First-principles data

Ag₂GeHgS₂Te₂ (C2), S vacancy defect (v_S) / the study of a defect in DD-RSH-CAM (with r²SCAN+rVV10's lattice and size correction) / distance of the deepest anion-vacancy transition level from the closest band edge in DD-RSH-CAM: 0.13 eV / DD-RSH-CAM donor transition level below the conduction band minimum: 0.92 eV
AlInN₄SnZn (Pc), N vacancy defect (v_N) / the study of a defect in DD-RSH-CAM (on r²SCAN's structures) / distance of the deepest anion-vacancy transition level from the closest band edge in DD-RSH-CAM: 0.55 eV
ZnGa2SnN4 (Pmn21), N vacancy / the study of a defect in DD-RSH-CAM (on r²SCAN's structures) / distance of the deepest anion-vacancy transition level from the closest band edge in DD-RSH-CAM: 0.32 eV